DFT results

With PBEsol, we obtain for lead(II) titanate (space group No. 38) a total energy with respect to the Pm-3m structure of -10.64 meV atom⁻¹.